Calculated properties

formula  method  remark  thermochemical threshold Eth(0 K) [eV]
InCl2⁺ + I + 2e⁻ channel in electron ionization of gaseous InCl2I  B2GP-PLYP-D3(BJ)//ωB97X-D3(BJ)  not checked against measurements  10.77